DFT results

We ran r2SCAN+rVV10 on a neutral hydrogen interstitial in hexagonal Cr2 Si3 Ti3 in P6_3/mcm, No. 193 (periodic cell with 32 atoms) (remark: doubtful: the average over energy may be far from the value at the Fermi level itself, and can even change the other way) and found that its density of states within about 0.4 eV of the Fermi level is 0.720 states/eV per atom.

We ran HSE06 on tetragonal Fe1 Pt2 Zn1(110) in P4/mmm, No. 123 (slab thickness = 3.9 Å) (remark: doubtful) and found that its spin polarisation near the Fermi level is -26.99 %.

We ran HSE06 on copper-site bromine in cubic B1 C4 Cu1 N4 in P-43m, No. 215 (1 out of 4) and found that its substitution energy is 3.16 eV.

When monoclinic Ag2 Ga1 Ge1 In1 O6 in C2, No. 5 is calculated with MACE-MPA-0 (machine-learned potential), the shear modulus (Hill average) is 33.80 GPa, the Young's modulus (Hill average) is 90.64 GPa, the highest zone-centre vibration of the computed cell is 593.6 cm⁻¹, the energy of mixing from Ag2In2GeO6 and Ag2Ga2GeO6 in the C2/m structure is 12.65 meV/atom, the Poisson's ratio (Hill average) is 0.341 and the longitudinal speed of sound in a polycrystal is 4.842 km/s.

When cubic Al1 Ir1 Ni1 Zr1(110) in F-43m, No. 216 (slab thickness = 6.6 Å) is calculated with PBEsol, the density of states within about 0.2 eV of the Fermi level is 0.582 states/eV per atom.

When monoclinic Co1 Ge1 Sc2 Si1(010) in C2/m, No. 12 (slab thickness = 7.8 Å) is calculated with GAM, the calculated band gap is 0.00 eV.

When tetragonal Ca1 Si3 in I4/mmm, No. 139 is calculated with r2SCAN+D3(BJ)-ATM, the density of states within about 0.4 eV of the Fermi level is 0.317 states/eV per atom.

When Bi4S3OTe2 in C222 is calculated with rMS-RPBEl (remark: doubtful: it includes the strain energy of another functional's geometry), the energy of formation is -0.10 eV per atom.

We ran HSE06 on cadmium-site indium in orthorhombic Cd1 S3 Zn2 in Imm2, No. 44 (1 out of 5) and found that its calculated widest gap near the Fermi level is 2.301 eV and its calculated gap between filled and empty levels is 0.000 eV.

When Zr substituting for Ti in TiMoCu in P4/nmm (1 in 8) is calculated with PBEsol, the substitution energy is 0.34 eV.

We ran r2SCAN+SOC on CaGa3Al in I4mm and found that its calculated band gap is 0.00 eV.

When the (110) surface of CoAgAl2 in Fm-3m (8.5 Å film) is calculated with TASK, the calculated band gap is 0.00 eV.

We ran HSE06 on monoclinic Ba1 Sr2 Te3 in C2/c, No. 15 and found that its mean distance from Te to its 6 nearest neighbours is 3.409 Å.

We ran PBEsol on a neutral vacant silicon site (9-fold site) in monoclinic Ru2 Si4 Zr3 in C2/m, No. 12 (27-site supercell, all Δμ = 0 relative to the elemental phases) and found that its defect formation energy is 3.45 eV.

We ran HISS on tetragonal Br1 Cl5 Cs2 Ge1(100) in I4mm, No. 107 (slab thickness = 3.7 Å) (remark: doubtful: it includes the strain energy of another functional's geometry) and found that its surface energy is 0.12 J/m².

We ran r2SCAN on double perovskite Ca2FeReO6(010) (slab thickness = 8.3 Å) (remark: doubtful) and found that its net moment is 0.43 μB per atom.

When cubic Ca1 Ge1 Sr1 in F-43m, No. 216 is calculated with TASK, the hole mass (harmonic mean over directions) is 0.796 m_e.

When tetragonal Hf5 Sb2 Sn1 in I4/mcm, No. 140 is calculated with PBEsol, the lowest optical phonon at the zone centre (negative if imaginary) is 39.71 cm⁻¹.

When silver-site gold (next to 8 Ag and 4 Zn) in monoclinic Ag4 Zn1 in C2/m, No. 12 (1 out of 28) is calculated with HSE06, the substitution energy is -0.32 eV.

When a neutral Ca-on-Ga antisite in BaCaPt2Ga2 in P-3m1 (24-atom cell) is calculated with r2SCAN, the density of states within about 0.4 eV of the Fermi level is 0.560 states/eV per atom.

We ran r2SCAN on silicon-site indium (site 1 of 2) in trigonal C4 Hf1 Si2 W1 in P3m1, No. 156 (1 out of 8) and found that its lattice constant a is 3.267 Å, its lattice constant c is 10.95 Å, its mean distance from the doped site to its 4 nearest neighbours is 2.176 Å and its change in volume per atom is 3.111 %.

We ran LDA on the (110) surface of Sc4PS4 in I4/m (11.5 Å film) (remark: doubtful: it includes the strain energy of another functional's geometry) and found that its surface energy is 1.30 J/m².

We ran MS-PBEl on BaGa4Al3 in P4/mmm and found that its energy of formation is -0.23 eV per atom.

When a neutral magnesium antisite on the cadmium site in orthorhombic Cd1 Mg1 O4 Zn2 in Cmmm, No. 65 (periodic cell with 32 atoms) is calculated with HSE06, the calculated widest gap near the Fermi level is 2.673 eV and the calculated gap between filled and empty levels is 2.673 eV.